First-principles data

With r2SCAN on r2SCAN+rVV10 geometries, we obtain for a free-standing (111) film of 2 cation layers cut from non-polar orthorhombic (Pbcn) HfO2 (indexed on a 4.9 × 5.7 × 5.2 Å cell, bare) (remark: not checked against measurements; it may have no barrier to the lower form; only metastable) a surface formation energy (mean of both faces) of 1.5 J/m2, an energy above the bulk monoclinic (P21/c) polymorph of 1190.6 meV per cation and an absolute difference in E_vac between the top and bottom surfaces of 0.00 eV. Calculations on an isolated slab with 6 metal-atom layers built from bulk antipolar Pbca Hf0.5Zr0.5O2 in the (100) orientation (cations ordered in alternating Hf and Zr planes, 1 NH3 added to each face of the 27 Å² surface cell, Miller indices for a 10.0 × 5.2 × 5.1 Å cell) with one-shot HSE06 on r2SCAN+rVV10 orbitals and geometries (remark: not checked against measurements) yield a surface formation energy (mean of both faces, relative to the crystal and free NH3 at 0 K) of 1.0 J/m2, a ΔE vs. bulk m-phase (P21/c) and free NH3 at 0 K of 339.7 meV per cation and a relative energy of the parent bulk polymorph, referenced to bulk monoclinic P21/c of 54.8 meV per cation. Calculations on a free-standing (100) film of 6 cation layers cut from rutile (P42/mnm) GeO2 (2×2 cell, with 5 H2O taken up on each face per 51 Å² cell) with r2SCAN on r2SCAN+rVV10 geometries (remark: the same calculation in r2SCAN+rVV10 missed its lab check) yield a surface formation energy (mean of both faces, relative to the crystal and free H2O at 0 K) of -0.4 J/m2 and a binding energy per adsorbed H2O relative to the pristine film (negative for favorable binding) of -0.992 eV. Calculations on a 12-cation-layer (11-20) free-standing slab of La2O3 in the hexagonal P-3m1 phase (indexing cell: 3.9 × 3.9 × 6.1 Å, adsorbates: none) with PBEsol on r2SCAN+rVV10 geometries (remark: not checked against measurements) yield a surface formation energy (mean of both faces) of 1.1 J/m2, an energy relative to bulk hexagonal (P-3m1) phase of 230.2 meV per cation and an absolute difference in E_vac between the top and bottom surfaces of 0.00 eV.